1. α-cristobalite SiO2(101) surface with 4.9 OCH3 groups per nm², reaction OMe* + SiMe3(NMe2) → NMe2* + SiMe3(OMe) (SiMe3(NMe2) = (dimethylamino)trimethylsilane), 1.63 nm² supercell: r2SCAN+rVV10 (remark: this method missed its lab check on barriers; a lower, reacted state exists) activation barrier relative to the adsorbed state 1.72 eV